Computed values

With r²SCAN, we obtain for tetragonal Y₂Ni₄AsP₃ [P-4m2] an Y-site Vzz of 1.12 ×10²¹ V/m², an Y quadrupolar asymmetry parameter ηQ of 0.10, an As-site Vzz of -12.8 ×10²¹ V/m², an As quadrupolar asymmetry parameter ηQ of 0.00, a modulus of the arsenic nuclear quadrupole coupling e²Qq/h of 96.4 MHz and a highest-frequency As NQR line of 48.2 MHz.

Calculations on CaLa2Ga3 [P4/mmm] with r²SCAN yield a Ca-site Vzz of 0.18 ×10²¹ V/m², a Ca quadrupolar asymmetry parameter ηQ of 0.00, a modulus of the calcium nuclear quadrupole coupling e²Qq/h of 0.177 MHz, a highest-frequency Ca NQR line of 0.038 MHz, a La-site Vzz of -3.18 ×10²¹ V/m² and a La quadrupolar asymmetry parameter ηQ of 0.00.